HSE06-D3(BJ)//r2SCAN+rVV10 run on NH2/NH-terminated β-Si3N4(0001) (6.0 and 6.0 nm⁻², respectively), etch step (*N)2(*NH)SiF + COF2(g) → (*N)2SiF2 + *NH(COF) (COF2 breaking the Si-N back bond (to *NH)), 1.50 nm² cell (remark: r2SCAN+rVV10 missed its lab check on barriers) finished: activation barrier (from the adsorbed state) = 2.71 eV, transition-state energy (relative to the separated reactants) = 2.40 eV, reverse barrier = 0.69 eV, overall barrier (largest rise from any state to a later one) = 2.71 eV
ωB97M-V/SMD//B3LYP-D4 run on the aqueous cleavage of the Si-O bond of SiF3-OSi(OSiH3)3 (a cluster model of SiO2) by acid hydrolysis with H3O⁺, 3 further explicit waters, etchant at 1 mol/L, associative path (remark: this method missed its lab check; in ωB97M-V/SMD it lies below a neighboring minimum, so is no barrier from that side; probably too high, as the hydronium must stay beside the bond) finished: Gibbs energy of the second transition state relative to the separated reactants (H transfer, 25 °C) = 56.2 kJ/mol
PBEsol on r2SCAN geometries run on Mo (space group Im-3m), Y on Mo's site at the top of the slip by 1/2[11-1] on (112) (remark: not checked against measurements) finished: segregation energy (on the site nearest the fault plane, negative if bound) = -0.830 eV
r2SCAN + Boltzmann transport with a constant mean free path run on D022 Al3Hf, r2SCAN structure (remark: this method missed its lab check) finished: apparent carrier density from the size of the mean Hall coefficient at 295 K = 2.61 ×10²² cm⁻³, Hall mobility at 295 K per nm of mean free path = 1.57 cm²/(V s)
rev-vdW-DF2 run on SiHOH adsorbed on Si-terminated hexagonal MoSi2(10-11) finished: net Bader charge on the adsorbate = -0.41 e, work function change on adsorption (one adsorbate per 1.07 nm²) = -0.39 eV, highest harmonic wavenumber of the adsorbate = 3512 cm-1
r2SCAN+rVV10 on r2SCAN geometries run on Cu (space group Fm-3m), cleavage through a sheet of Se on Cu sites in the (111) plane, 4.52 Se per nm² or 1 per 4 primitive cells of the plane, neutral cell, cut between atomic planes 2.06 Å apart (remark: not checked against measurements) finished: change in the rigid work of separation per Se atom (from the pure crystal's) = -1.62 eV, peak traction (in rigid separation, estimated at r2SCAN's peak opening) = 15.9 GPa, relative change in the peak traction (from the pure crystal's, estimated at r2SCAN's peak opening) = -33.7 %
DFT (PBEsol) run on adsorbed W cluster of size n = 5 on Ru(0001), unreacted with the surface (remark: the same calculation in r2SCAN+rVV10 missed its lab check) finished: energy of the heaped or upright form less the flat-lying form = 0.94 eV
r2SCAN meta-GGA run on Mo at the coincidence interface of Ru(0001) with O-terminated α-quartz SiO2(0001), one solute atom per 0.82 nm², matched at 13:4 surface cells, rotated by 13.9°, SiO2 strained by -0.9% and -0.9% (remark: not checked against measurements; an idealized interface, with no sites tried inside the SiO2) finished: segregation energy from a substitutional site in bulk Ru (negative if bound) (most stable site) = -1.19 eV
RPBE//r2SCAN+rVV10 run on otherwise clean Si(001)-2×1, with one C atom just under the site, reaction SiH2* → SiH* + H* (decomposition of an adsorbed fragment; the group's H moves to a surface Si atom that is bonded to its site) bridging neighbouring atoms of two dimers in one row (Si and Si), 2.36 nm² cell (remark: r2SCAN+rVV10 missed its lab check on barriers; a state with two lone dangling bonds may have a lower, spin-polarized form) finished: activation barrier = 0.41 eV, reverse barrier = 0.64 eV
ωB97M-V without VV10//ωB97X-D3(BJ) run on gaseous Se(CF3)Cl, name: chloro(trifluoromethyl)selenium finished: dipole moment = 1.20 D
r2SCAN+rVV10 run on free-standing (110) film of 16 cation layers cut from zinc blende (F-43m) GaN, indexed on a 4.5 × 4.5 × 4.5 Å cell, bare (remark: not checked against measurements) finished: spacing between cation layers 1 and 2 (counted from the surface, mean of both faces) = 1.340 Å, spacing between cation layers 2 and 3 (counted from the surface, mean of both faces) = 1.653 Å, spacing between cation layers 3 and 4 (counted from the surface, mean of both faces) = 1.570 Å, spacing between cation layers 4 and 5 (counted from the surface, mean of both faces) = 1.597 Å, spacing between cation layers 5 and 6 (counted from the surface, mean of both faces) = 1.588 Å, spacing between cation layers 6 and 7 (counted from the surface, mean of both faces) = 1.590 Å
DFT (PBEsol) run on rutile TiO2 with 1 Ti replaced by Ge in a supercell of 8 formula units, (110) film at 0% biaxial strain, space group C2/m (remark: not checked against measurements; for one orientation of the dopants) finished: strain energy relative to the stress-free cell = 0.0 meV per formula unit, mean in-plane stress (positive if tensile) = 0.0 GPa
B2GP-PLYP-D3(BJ)//ωB97X-D3(BJ) run on AlH(AsH3) + H⁻ channel of DEA to gaseous AlH2(AsH3) (remark: not checked against measurements) finished: thermochemical threshold energy at 0 K = 1.78 eV
LAK on r2SCAN geometries run on amorphous Ga-Zn-O with Ga:Zn = 5:1, Ga atom (neighbours O at 1.81, 1.84 and 1.86 Å; nearest metal Ga at 2.84 Å; 1.74 Å from the defect) with the most spin in its sphere at an O vacancy holding one H (charge 0; as H on metal; the missing O was bonded to 3 Ga; nearest metals Ga at 1.6 Å, Ga at 1.7 Å, Ga at 1.9 Å, Zn at 3.2 Å and Ga at 3.3 Å) (remark: a learned potential made the glass; this form is never the stable one in HSE06) finished: net s spin on the atom (in its PAW sphere) = 0.087 electrons, net p spin on the atom (in its PAW sphere) = 0.096 electrons, net d spin on the atom (in its PAW sphere) = 0.009 electrons
HSE06-D3(BJ)//r2SCAN+rVV10 run on OH-terminated amorphous SiO2 (4.1 OH nm⁻²), reaction [CHO2]* + Ru(EtCp)2 → EtCp* + [CHO2]Ru(EtCp) (Ru(EtCp)2 = bis(ethylcyclopentadienyl)ruthenium) at a full inhibitor layer of HCOOH (bound by HCOOH + OH* → CHO2* + H2O; 4.1 per nm²), 1.45 nm² cell (remark: not checked against measurements; from a constrained structure, not a true saddle; one patch of a glass that a learned potential made; the slab has a lower form) finished: transition-state energy (relative to the separated reactants) = 2.80 eV, activation barrier (from the adsorbed state) = 3.68 eV
transition-state theory with Eckart tunneling on ωB97M-V//ωB97X-D3(BJ) run on the gas-phase oxidative addition PtCl2(CO) + HCl → PtHCl3(CO) (remark: this method missed its lab check on rates; may be far slower at low pressure) finished: log10 of the reaction probability per collision (100 °C, high-pressure limit) = -6.4, log10 of the reaction probability per collision (200 °C, high-pressure limit) = -5.8, log10 of the reaction probability per collision (300 °C, high-pressure limit) = -5.5, log10 of the reaction probability per collision (400 °C, high-pressure limit) = -5.2